{"compound": "tetragonal Ba₅Au₂Ga", "space_group": "No. 140", "method": "r2SCAN", "electronic density of states near the Fermi level (within about 0.4 eV) [states/eV per atom]": 1.002}
{"compound": "Ta5Ga3", "system": "(100) film, about 10 Å thick, with In for the outermost Ga", "method": "r2SCAN", "electronic density of states near the Fermi level (within about 0.2 eV) [states/eV per atom]": 0.721}